Calculated properties

* Ag3AsO4 (P-43n), neutral O vacancy, O-rich: r²SCAN formation energy 1.76 eV